First-principles data

Task: estimate the r2SCAN+DMFT on the frontier bands at 600 K result for orthorhombic YVO3 (bands: r2scan, kelvin: 600).
Answer: instantaneous local magnetic moment along one axis from DMFT on the frontier bands 1.99 μB